DFT results

| crystal | symmetry | case | method | m$_e$* [m_0] |
|---|---|---|---|---|
| ScAgO$_2$ | P6$_3$/mmc, No. 194 | +1% biaxial strain in the (0001) plane, other dimensions held | DFT-PBEsol | 0.59 |